## (110)-oriented silicon with hydrogen surface termination outside the reaction site, band of the Si-H stretch of SiH bonded to three Si (2 modes per cell) at the reacting site before the step SiH2CH3* → SiH* + CH4(g) (at two bonded surface atoms (Si-SiH2CH3 and Si-H)), cell area 1.3 nm²
GGA-PBEsol results
intensity-weighted band centre (harmonic): 2083 cm⁻¹